DFT results

SnSi₃O₈ [C2/m, #12], biaxial ε∥ = +1%, (100) plane by r2SCAN → hole effective mass (harmonic mean over directions) 1.339 m0, strain energy per atom 2.761 meV/atom, mean in-plane stress σ∥ (positive = tensile) 5.354 GPa